DFT results

compound  symmetry  case  functional  remark  result  experimental value
tetragonal Hg4BeSe5  I-4, no. 82  -1% (001) biaxial strain  vdW-DF2  -  lowest optical phonon frequency at Γ (imaginary shown as negative) 17.76 cm^-1  -
hexagonal LaCsO2  P63/mmc, no. 194  -  HSE06  without LO-TO splitting  top zone-centre optical mode 439 cm^-1  -
monoclinic GaB3As3Sb  Cm, no. 8  -  GGA-PBEsol  -  speed of sound (shear waves, polycrystal) 3.167 km/s; Debye temperature from elastic constants 410.7 K  -
rhombohedral Ag3Pt5  R-3m, no. 166  at the lattice parameters of Pt5Pd3  HSE06  -  density of electronic states g(E) within roughly 0.2 eV on either side of the Fermi level 0.395 states/eV per atom  -
SrAl2O4  P21/m  -  HSE06  doubtful  hole effective mass (harmonic mean over directions) 1.004 mₑ  -
CdCoS2  P-4m2  -  SOGGA  not the ground state  net magnetization 0.75 μB per atom  -
trigonal RuFeBaO6  P312, no. 149  -  HSE06  doubtful  calculated band gap 1.52 eV  -
monoclinic HgMn2SeTe2  Cm, no. 8  -  r²SCAN  not the ground state; without LO-TO splitting  top zone-centre optical mode 208 cm^-1  -
tetragonal Ga3CuAs2Se2  P-4m2, no. 115  P = 1.5 GPa  GGA-PBEsol  -  mean atomic volume 21.7 A^3/atom  -
A-type Y2O3  P-3m1  +1.5% uniaxial strain along [1-100]  HSE06+BSE  -  n_BSE(589 nm) 2.171  unstrained Y2O3 (Ia-3): refractive index 1.9 (infrared material)
trigonal ordered Ba0.5Ca0.5AuAg  P-3m1, no. 164  -  HSE06  -  incompressibility 46 GPa  -
tetragonal GaPt6Hf  P4/mmm, no. 123  -  GGA-PBEsol  -  density of electronic states g(E) within roughly 0.2 eV on either side of the Fermi level 0.524 states/eV per atom; isotropic shear modulus μ (Hill approximation) 87.61 GPa; Young's modulus (Voigt–Reuss–Hill average) 235.2 GPa; elastic tensor component C11 391.0 GPa; elastic tensor component C12 152.1 GPa; elastic tensor component C13 201.6 GPa  -